| Formula | Space group | Case | Theory | Binding energy E<sub>b</sub> for Ga<sub>Zn</sub><sup>•</sup> + W<sub>In</sub><sup>••</sup> -> (Ga<sub>Zn</sub>–W<sub>In</sub>)<sup>•••</sup> (positive = bound) [eV] | Binding energy E<sub>b</sub> for Ga<sub>Zn</sub><sup>•</sup> + W<sub>In</sub><sup>•</sup> -> (Ga<sub>Zn</sub>–W<sub>In</sub>)<sup>••</sup> (positive = bound) [eV] |
|---|---|---|---|---|---|
| InGaZnO4 | P2/m | Ga on Zn's site next to W on In's site, an ordered alloy | PBE0 | -0.61 | -0.35 |